DFT results

HSE06 hybrid DFT predicts that W-substitutional Au in freestanding ML 2H-WS2 (remark: not checked against measurements) has a formation energy of the neutral defect referenced to fcc Au and bcc W of 7.38 eV.
r²SCAN+rVV10 predicts that a single Se interstitial in the interior of a freestanding, 4% biaxially tensile-strained 2H-WSe2 monolayer (remark: the same atoms are lower as another defect; not checked against measurements) has a charge-neutral formation energy relative to the elemental solid of Se of 3.96 eV, an E_f (q = 0, W-rich) of 4.71 eV and an E_f (q = 0, Se-rich) of 3.96 eV.
HSE06 hybrid DFT gives vanadium on Mo's site in free-standing monolayer MoS2 (2H) under 2% biaxial tension (remark: a hybrid suits the metal reservoir poorly; not checked against measurements) an E_form (neutral) relative to body-centered cubic V and Mo of 0.18 eV.
HSE06 hybrid DFT gives NO on Te's site in free-standing monolayer 2H-MoTe2 (remark: not checked against measurements) a formation energy when neutral (from N2 gas, O2 gas and solid Te) of 0.84 eV.